Compound & System & Functional & Remark & Result \\
\hline
interstitial O near the a-Al2O3/a-InGa3Zn2O8 interface & 2.9 Å into the amorphous Al2O3 from interface 2, bonded to 4 Al at charge +2, bonded to 3 Al at charge -2 & HISS & one site in one model; a metastable level in HSE06; the defect moves or rebonds away from this site; the same calculation in HSE06 missed its lab check & transition level above valence band of amorphous InGa3Zn2O8 (+2/+1) 1.66 eV \\
interstitial H near the a-HfO2/a-InGa3Zn2O8 interface & 0.2 Å into the amorphous InGa3Zn2O8 from interface 1, bonded to 1 O at charge +1, bonded to 1 Hf + 1 Zn at charge -1 & r²SCAN & one site in one model; a metastable level in HSE06; the same calculation in HSE06 missed its lab check & transition level above valence band of amorphous InGa3Zn2O8 (0/-1) 1.52 eV \\